Computed values

r2SCAN+rVV10 gives lone rhenium atom on a free-standing one-layer 1H-MoS2 membrane with one missing S atom in the top face (where it lands from above) a net Bader charge of Re of 0.22 e, a m_Hirshfeld(Re) of 2.70 Bohr magnetons, a net magnetic moment (spin) of 3 Bohr magnetons and a minimum Re–Mo distance of 2.62 Å.

DFT (r2SCAN) predicts that Re on W's site at the top of the slip by 1/2[11-1] on (112) in W (Im-3m) has a net atomic charge of Re from Bader analysis, site nearest the fault plane of -0.69 e, a shortest interatomic distance from Re at the site adjacent to the fault plane (closest site) of 2.688 Å, a Bader charge of Re far from the fault of -0.72 e, a distance between Re and its closest neighboring atom, far from the fault of 2.739 Å and a defect relaxation volume away from the fault, in the bulk-like region of -1.1 Å3.

r2SCAN+rVV10 gives one Re atom on free-standing pristine graphene (where it lands) a net Bader charge of Re of 0.33 e, a m_Hirshfeld(Re) of 4.65 Bohr magnetons, a net magnetic moment (spin) of 5 Bohr magnetons and a minimum Re–C distance of 2.18 Å.

DFT (r2SCAN) predicts that Re substituting for Nb at the (112) coherent twin boundary in Nb (Im-3m) (after sliding sideways from the ideal structure) has a net atomic charge of Re from Bader analysis, site nearest the fault plane of -1.54 e, a shortest interatomic distance from Re at the site adjacent to the fault plane (closest site) of 2.745 Å, a Bader charge of Re far from the fault of -1.57 e, a distance between Re and its closest neighboring atom, far from the fault of 2.791 Å and a defect relaxation volume away from the fault, in the bulk-like region of -4.4 Å3.

r2SCAN+rVV10 gives one Re atom on free-standing monolayer h-BN with a six-atom hole (one ring) whose 6 rim atoms each carry one H (where it lands) a net Bader charge of Re of 0.28 e, a m_Hirshfeld(Re) of 4.58 Bohr magnetons, a net magnetic moment (spin) of 5 Bohr magnetons, a minimum Re–H distance of 2.00 Å and a minimum Re–B distance of 2.22 Å.

r2SCAN (VASP) gives Re_Ru at the (111) intrinsic stacking fault in Ru (Fm-3m) a net atomic charge of Re from Bader analysis, site nearest the fault plane of 0.4 e, a closest rhenium–ruthenium contact at the position nearest the plane of the fault of 2.617 Å, a Re off-site displacement (site nearest the fault plane) of 0.00 Å, a Bader charge of Re far from the fault of 0.4 e, a d_min(Re–Ru) far from the fault of 2.679 Å and a Re off-site displacement (far from the fault plane) of 0.00 Å.

DFT (r2SCAN) gives Re substituted at the W position in non-crystalline W2N (mean over sites) (remark: a learned potential made the glass) a net Bader charge of Re of -0.32 e, a volume enclosed by the zero-flux surfaces around Re of 17.5 Å3, a Re magmom of 0.0 Bohr magnetons and a first-neighbour distance of the Re atom of 2.33 Å.

DFT (r2SCAN) predicts that Re on Ir's site at the coherent twin boundary on (111) in Ir (Fm-3m) has a net atomic charge of Re from Bader analysis, site nearest the fault plane of 0.81 e, a shortest interatomic distance from Re at the site adjacent to the fault plane (closest site) of 2.693 Å, a Bader charge of Re far from the fault of 0.83 e, a distance between Re and its closest neighboring atom, far from the fault of 2.698 Å and a defect relaxation volume away from the fault, in the bulk-like region of 0.3 Å3.